Computed values

bare Ir(111) vs. a-SiO2 (4.1 OH/nm²), initial uptake of MoOCl4 with no inhibitor, P_prec = 10 Pa by transition-state theory on rev-vdW-DF2//r2SCAN+rVV10 (no better than guessing on published processes) (remark: this method missed its lab check on sticking probabilities; first steps on ideal surfaces, not a film's selectivity; one patch of a glass that a learned potential made; the slab has a lower form; this approach missed its lab check on selectivity; uptake on Ir(111) may be too high) → log10 of the ratio of the uptake rate on Ir(111) to that on SiO2 at 250 °C 2.3, log10 of the ratio of the uptake rate on Ir(111) to that on SiO2 at 400 °C 2.9, log10 of the ratio of the uptake rate on Ir(111) to that on SiO2 at 550 °C 2.7